Calculated properties

A (001)-oriented surface of LiBH4·H2O (P2_1/c) (O-terminated, with H beneath, from the bulk band edges) was studied in HSE, where its electron affinity equals 0.6 eV. La on Hf's site next to Y on Hf's site in HfZrO4 (Pc) (an ordered alloy) was studied in HSE (remark: the host may rearrange around La_Hf–Y_Hf(+1)), where its spin magnetic moment in the +1 charge state equals 1 μB. Within r²SCAN with HSE06 band edges, the point defect Te_As in MgAs2 (I4_122) (in the growth environment that most promotes this defect) is found to have a formation energy (EF = Eg/2) of 0.99 eV. Within r²SCAN+rVV10, perovskite BaZrS3 (Pnma) is found to have a volume of 25 Å3/atom. The Cl_C-Sc_Si complex in 4H-SiC was studied in r²SCAN, where its Eb for (Cl_C-Sc_Si)^{••} formed from Cl_C^{•••} + Sc_Si′ (energy released on pairing) equals 2.25 eV, its Eb for (Cl_C-Sc_Si)^{•} formed from Cl_C^{••} + Sc_Si′ (energy released on pairing) equals 1.83 eV, its Eb for (Cl_C-Sc_Si)^{×} formed from Cl_C^{•} + Sc_Si′ (energy released on pairing) equals 1.36 eV, its Eb for (Cl_C-Sc_Si)′ formed from Cl_C^{×} + Sc_Si′ (energy released on pairing) equals 0.93 eV and its Eb for (Cl_C-Sc_Si)′′ formed from Cl_C′ + Sc_Si′ (energy released on pairing) equals 0.71 eV. A (201)-oriented surface of Sr2ZrTe4 (Pbam) (Sr-terminated, with Te beneath, from the bulk band edges) was studied in r²SCAN+rVV10, where its electron affinity equals 3.6 eV. Within r²SCAN+U, a random alloy of Ni0.875Mg0.125WO4 (P2/c) is found to have a formation energy per atom of -2.0 eV/atom. The Hf_Al-V_Al complex in θ-Al2O3 (C2/m) was studied in HSE, where its spin magnetic moment in the -1 charge state equals 1 μB and its spin magnetic moment in the -2 charge state equals 0 μB. Within r²SCAN+rVV10 with HSE06 band edges, Zr on Y's site in BaYCuSe3 (Cmcm) (in the growth that favours it most) (remark: further charges may be stable) is found to have a formation energy (EF = Eg/2) of 0.14 eV. AuZnBi (R-3m) was studied in r²SCAN+rVV10, where its energy per unit area required to peel a layer from the bulk equals 56.2 meV Å⁻², its exfoliation energy E_exf equals 147 meV per atom, its monolayer DOS at EF equals 0.46 per eV per atom, its monolayer work function equals 4.34 eV and its monolayer thickness between outermost atomic centers equals 6.39 angstrom. A (10-1)-oriented surface of monoclinic TbO(OH) (H-terminated, with O beneath, from the bulk band edges) was studied in HSE (remark: 4f levels left out), where its E_vac − E_VBM equals 6.4 eV. A (01-12)-oriented surface of huntite-type CeSc3(BO3)4 (terminated by half a plane of O, with ScB, half a plane of O and O beneath, from the bulk band edges) was studied in HSE, where its electron affinity equals 1.1 eV.